SrCuZnGa₂ (I4̄m2, No. 119); PBEsol; computed band gap E_g: 0.00 eV